Computed values

compound; space group; system; functional; remark; result
Hf(NEtMe)4 adsorbed on fluorinated rutile SnO2(110), with 4.7 terminal F and 4.7 bridging F per nm²; -; coverage 0.58 per nm², reacted: its Hf on 2 F, rearranged, and in the adsorbate 1 N-N bond formed; rev-vdW-DF2//r2SCAN+rVV10; "not checked against measurements; electrons probably enter the slab's conduction band, so it's sensitive to the cell and method; depends on the slab's thickness; other products may be lower"; energy change on reactive adsorption of the gas-phase molecule (negative if exothermic) -3.92 eV
Ir; Fm-3m; Ar migration by the interstitial mechanism; RPBE on rescaled r2SCAN geometries; "not checked against measurements; the small cell strains the interstitial, raising its energy; the small cell strains the saddle, raising its energy"; "Em (3D diffusion, without ZPE) 0.83 eV; migration energy Em for three-dimensional diffusion including r2SCAN ZPE 0.80 eV"
the reaction Ni(CH2CHCH2)2* → Ni(CH2CHCH2)(CH2CCH2)* + H* on Si-terminated NiSi2(111) precovered with 5.2 CH2CHCH2 per nm²; -; 1.15 nm² cell; harmonic transition-state theory on optB88-vdW//rev-vdW-DF2; "the same calculation in rev-vdW-DF2 missed its lab check on clean surfaces' barriers; the layer has a lower arrangement that the search missed; the surface itself rearranges; the search may have missed a lower arrangement of the layer; may be too fast, as any rise to the separated fragments isn't counted"; decadic logarithm of the reactive sticking coefficient at 300 °C in the absence of blocking by the layer -21.3
H-covered Si(111) with one adatom bound to each topmost Si; -; etch step (*Si)SiI3 + HF(g) → *SiH + SiI3F(g) (HF breaking the last Si-Si back bond), 1.15 nm² cell; transition-state theory on HSE06-D3(BJ)//r2SCAN+rVV10 with a ωB97M-V cluster correction; "r2SCAN+rVV10 missed its lab check on barriers; a lower path may exist"; "log₁₀ of the barrier-crossing rate (s⁻¹ per free site) from the gas phase at 25 °C and 1 Torr -30.6; log₁₀ of the barrier-crossing rate (s⁻¹ per free site) from the gas phase at 250 °C and 1 Torr -16.3; log₁₀ of the barrier-crossing rate (s⁻¹ per free site) from the gas phase at 600 °C and 1 Torr -8.5; log10 k (k in s⁻¹, reaction from the adsorbed state, 25 °C) -24.5; log10 k (k in s⁻¹, reaction from the adsorbed state, 250 °C) -9.1"
ZrSi2; Cmcm; one P atom captured by the Si monovacancy, the lowest of the inequivalent Si sites, P next to 2 Si and 6 Zr, including the vacancy's formation, P taken from PH3 with release of H2, removed Si referred to the pure element; PBEsol on rescaled r2SCAN geometries; not checked against measurements; "dissolution energy neglecting zero-point vibrations -0.09 eV; dissolution energy with r2SCAN zero-point correction -0.27 eV"
diamond-cubic Ge; Fd-3m; interstitial P, charge -1, no free-carrier scattering, 1e20 defects/cm³; r2SCAN + T-matrix and Boltzmann transport; "this method missed its lab check on dopants that give free carriers; rough, as its electronic state depends on the k-points; rough, as an atom is too loosely held to be harmonic; sensitive to a small gap between the defect's levels"; "phonon thermal conductivity at room temperature with mean free paths limited to 20 nm by boundary scattering 6.39 W/m·K; phonon thermal conductivity at room temperature with mean free paths limited to 100 nm by boundary scattering 11.6 W/m·K; phonon thermal conductivity at room temperature with mean free paths limited to 1000 nm by boundary scattering 18.9 W/m·K"
bare (0001) surface of β-Si3N4; -; "band of the N-C stretch of CH2 bonded to C and N (the 4th highest in wavenumber of 4 such; one mode per cell) at the reacting site after the step Hf(NEtMe)4 → Hf(NEtMe)3* + NEtMe*, 1.5 nm² cell"; GGA-PBEsol; "not checked against measurements; the product may have lower forms"; surface-normal component of the infrared intensity per cell 2.9 km/mol
aqueous cleavage of the Si-H bond of Si(CH3)3-H (a cluster model of hydrogen-rich SiC or SiCO) by water; -; 3 further explicit waters, in pure water, direct path with no adduct; r2SCAN-D4/SMD//B3LYP-D4; this method missed its lab check; "effective activation Gibbs energy at 25 °C (maximum rise above the lowest preceding minimum, reactants included) 153.8 kJ mol⁻¹; common logarithm of the transition-state theory (TST) rate per bond per second in pure water at 25 °C -14.1"
Hacac adsorbed on Ni/Si-terminated NiSi(010) (axes b < a < c); -; Hacac: acetylacetone (enol); rev-vdW-DF2; this method missed its lab check; "energy of adsorption (negative = exothermic) -2.26 eV; formation energy (gas-phase references: CH4, H2O, H2) 3.04 eV"
gas-phase abstraction Ru(C6H6)(chd) + F → Ru(cyclo[CH2CHCHCHCHCH])(C6H6) + HF; -; chd: 1,3-cyclohexadiene; collision theory for hard spheres 5 Å across; "not checked against measurements; no saddle was found, and the real rate may be far lower"; "log10 of the upper-bound bimolecular rate constant in cm³/(molecule·s) at 100 °C (high-pressure limit) -9.3; log10 of the upper-bound bimolecular rate constant in cm³/(molecule·s) at 200 °C (high-pressure limit) -9.2; log10 of the upper-bound bimolecular rate constant in cm³/(molecule·s) at 300 °C (high-pressure limit) -9.2; log10 of the upper-bound bimolecular rate constant in cm³/(molecule·s) at 400 °C (high-pressure limit) -9.2"
a-In–Ga–Zn–O with cation ratio In:Ga:Zn = 1:4:1; -; "O atom (bonded to 1 In and 2 Ga; 2.78 Å from the defect) at an O vacancy holding two H (charge +2; as one H on metal and a hydroxyl; the missing O was bonded to 1 In, 1 Ga and 2 Zn; nearest metals Zn at 1.9 Å, Zn at 2.0 Å, Ga at 2.2 Å, In at 2.4 Å and Ga at 3.5 Å)"; HSE06 on r2SCAN geometries; "such values missed their lab check; a learned potential made the glass; the structure isn't a minimum in HSE06"; ¹⁷O quadrupolar coupling constant C_Q 5.93 MHz
one B atom interacting with a free-standing 1H-WS2 monolayer containing one V_S on its top face; -; -; RPBE-D3(0) on r2SCAN+rVV10 geometries; "r2SCAN+rVV10 missed the one such barrier measured; bonds of the sheet break open; only between two bound sites, not for getting free; partly strain, at r2SCAN+rVV10's lattice constant"; "ΔE‡ for passage from above, landing-site reference 2.96 eV; Eb (from below, from the landing site) 1.13 eV"
reaction Al(N(CH3)2)3* → Al(N(CH3)2)2* + N(CH3)2* on Al-terminated RuAl(100) precovered with 2.5 (Cp) per nm²; -; 1.61 nm² cell; optB88-vdW//rev-vdW-DF2; the same calculation in rev-vdW-DF2 missed its lab check on clean surfaces' barriers; forward barrier Ea,fwd, referenced to the adsorbed reactant 0.85 eV
P diffusion along the Σ13 (31-40)[0001] symmetric tilt grain boundary in hcp Ru; -; -; RPBE; the same calculation in r2SCAN missed its lab check; "Em(P_Ru–V_Ru) along [0001] 1.42 eV; Em(P_Ru–V_Ru) along [5-720] 2.34 eV; P interstitial(cy) migration barrier along [0001] 1.44 eV; P interstitial(cy) migration barrier along [5-720] 1.83 eV"
Zn2SnO4 (P4122) with Sb on 12.5% of the Sn sites (1.5×10²¹ cm⁻³); -; periodic array of neutral dopants, at the undoped r2SCAN lattice, no spin-orbit coupling; TASK on r2SCAN geometries; the same calculation in HSE06 missed its lab check; "m*e,opt 0.482 m₀; bare plasma energy 2.10 eV"
TaC; Fm-3m; Ir impurity, rich limits set by the pure elements or spontaneous vacancies, ignoring other compounds; optB86b-vdW on r2SCAN geometries; not checked against measurements; "equilibrium interstitial diffusion activation energy Q in the Ta-rich limit, measured from its lowest-energy site 7.47 eV; equilibrium interstitial diffusion activation energy Q in the C-rich limit, measured from its lowest-energy site 8.07 eV"
O diffusion along the coincidence interface of Ir(111) with Ta-terminated WC-type TaN(0001); -; matched at 16:13 surface cells, rotated by 13.9°, TaN strained by 2.7% and 2.7%; GGA-PBEsol; "the same calculation in r2SCAN missed its lab check; an idealized interface"; "activation energy Q for diffusion parallel to [-101], incl. any defect formation 2.69 eV; activation energy Q for diffusion parallel to [1-21], incl. any defect formation 2.69 eV; activation energy in the easiest direction minus the bulk value 0.04 eV; segregation-corrected activation energy difference, Qgb + E_seg − Q_bulk (easiest direction) -4.52 eV"
bare (110) surface of NiAl; -; ordered monolayer of the carboxylic acid C7HF5O2 (R-COOH → RCOO* + ½ H2, R = pentafluorophenyl), 2.89 molecules per nm², 1 per cell; rev-vdW-DF2; "this kind of calculation missed its lab check; such tilts were far too large"; chain tilt with respect to the substrate normal 6 deg
pristine anatase TiO2(101); -; "N atom (bonded to 2 C and Si, and to Ti of the surface; one of 2 alike) of intact adsorbed SiMe2(NMe2)2, coverage 0.86 per nm²"; r2SCAN on r2SCAN+rVV10 geometries; -; "Bader atomic charge q(N) in the electronic ground state -1.46 e; Bader charge on N in the core-hole state, including the charge of the hole -1.30 e; adsorbate Bader electron gain in the core-hole state (overstates charge transfer) 0.17"
lone Ru adatom on biaxially stretched single-layer WS2 (3% tensile strain); -; -; rev-vdW-DF2; the same calculation in r2SCAN+rVV10 missed its lab check on barriers; minimum activation energy for surface diffusion by hopping 0.988 eV
C substituting for O, with H added, near the a-Al2O3/a-In3GaZn2O8 interface; -; 0.3 Å into the amorphous Al2O3 from interface 1; HSE06; "one site in one model; one charge is only metastable; the glass itself may hold the carrier; includes a wider rearrangement of the stack; its depth differs with its charge; this method missed its lab check"; "defect level (+3/-1) above EV of a-In3GaZn2O8 2.93 eV; defect level (+2/+1) above EV of a-In3GaZn2O8 2.34 eV"
gaseous Se(OH); -; name: hydroxoselenium; binary-encounter-Bethe (BEB) theory on G0W0 levels//ωB97X-D3(BJ); this method missed its lab check; peak electron-impact total ionization cross section (TICS) 6.26 Å²
SiH2 adsorbed on an IrSi(011) slab (axes b < a < c), Si-terminated and precovered with 15.3 Si per nm²; -; 1.57 nm² cell; optB88-vdW//rev-vdW-DF2; "the same calculation in rev-vdW-DF2 missed its lab check on clean surfaces; the surface itself rearranges; the layer is metastable"; energy of formation from SiH4(g) and H2(g) -0.80 eV
F_i in amorphous InGaZnO4 generated with a cooling rate of 3 K/ps; -; mean over sites; r²SCAN; "a learned potential made the glass; not checked against measurements; a lower hop is often missed; one hop doesn't show how mobile it is"; lowest F hopping barrier, q = -1 0.98 eV
uncovered (110) face of tungsten; -; "surface W atom (bonded to 10 W, and to Br of the adsorbate; level with the adsorbate-free surface's top heavy atom; one of 6 alike) beside reacted Br2 (split into 2 × Br (on W)), coverage 0.88 per nm²"; r2SCAN+rVV10; other products may be lower; "length of the shortest tungsten–tungsten bond 2.69 Å; maximum bond distance r_max(W–W) 3.17 Å; substrate–adsorbate bond distance d(W–Br) 2.64 Å"
Co(CO)4 adsorbed on Al/Co-terminated CoAl(110) precovered with 14.3 Al per nm²; -; 0.91 nm² cell; rev-vdW-DF2; -; "nearest-neighbour Co_ads–Al_surf distance 2.44 Å; maximum Co–C bond distance in the adsorbate 1.78 Å; maximum C–O bond distance in the adsorbate 1.16 Å"
amorphous In-Ga mixed oxide with a molar In-to-Ga ratio of 3:1; -; "O atom (neighbours Ga at 1.92 Å (which has 4 O), Ga at 2.00 Å (5 O), In at 2.32 Å (6 O), In at 2.34 Å (6 O); 2.5 Å from the defect) at an O vacancy (charge +2; the missing O was bonded to 3 In and 1 Ga; nearest metals In at 2.0 Å, In at 2.0 Å, Ga at 2.2 Å, In at 2.6 Å and Ga at 3.7 Å), 1 eV broadening, energy scale calibrated to ZnO's measured peak"; r2SCAN with a full core hole; "such values missed their lab check; a learned potential made the glass"; "E_onset (O K-edge, σ = 0.25 Mb) 532.10 eV; O K-edge XAS centroid (528–548 eV) 538.34 eV; O K-edge XAS peak position (1st of 2 peaks) 533.9 eV; energy of the 2nd of 2 peaks in the O K-edge XANES 538.7 eV"
amorphous In-Zn mixed oxide with a molar In-to-Zn ratio of 1:3; -; "H atom (neighbours Zn at 1.55 Å (which has 3 O), Zn at 1.83 Å (4 O), Zn at 2.13 Å (4 O); nearest O at 2.14 and 2.52 Å) at interstitial H (charge -1; as H on metal; nearest metals Zn at 1.5 Å, Zn at 1.8 Å, Zn at 2.1 Å, Zn at 2.7 Å and Zn at 3.1 Å)"; HSE06 on r2SCAN geometries; "such values missed their lab check, which had only other elements; a learned potential made the glass; usually not the lowest form at this charge"; "²H QCC (C_Q) 0.074 MHz; η (EFG) 0.46"
amorphous In-Zn mixed oxide with a molar In-to-Zn ratio of 5:1; -; "Zn atom (bonded to 4 O; 3.98 Å from the defect) at an O vacancy holding one H (charge +1; as H on metal; the missing O was bonded to 2 In and 1 Zn; nearest metals Zn at 1.9 Å, In at 2.2 Å, In at 2.6 Å, Zn at 2.7 Å and In at 3.3 Å)"; r²SCAN; "such values missed their lab check; a learned potential made the glass; includes a lasting rearrangement of the glass; the sign means little, as η is near 1"; "⁶⁷Zn quadrupolar coupling constant C_Q -24.3 MHz; η (EFG) 0.90"
HfZrO4; Pc; Si on Hf's site next to a vacancy of O, polar orthorhombic phase, Hf and Zr in alternate (001) planes, charge -1, spin 1/2, on the O site with 2 Hf and 1 Zr at a mean 2.11 Å, about C1 symmetry, nucleus: Zr with 7 O at 2.09 to 2.29 Å, 3.12 Å from the atom with the most spin; DD-PBE0 on HSE06 geometries; "the isotropic part is numerically unsure by about 3 MHz; the isotropic part lacks core polarization"; a_iso(⁹¹Zr) 16.3 MHz
amorphous In-Zn mixed oxide with a molar In-to-Zn ratio of 2:1; -; O atom (bonded to 3 In at 2.08 to 2.14 Å), defect-free, quenched sample 7; r²SCAN; "such values missed their lab check; a learned potential made the glass"; "¹⁷O quadrupolar coupling constant C_Q 4.83 MHz; η (EFG) 0.58"
[RhCl3(H2O)3](aq); -; octahedral, singlet; ωB97M-V/SMD//B3LYP-D4 with no outer waters; -; "min. Rh-Cl Wiberg bond order (WBO) 0.47; largest Rh–Cl Wiberg bond order 0.59; Rh–Ow Wiberg bond index (min) 0.25; maximum rhodium–water bond order (Wiberg) 0.34"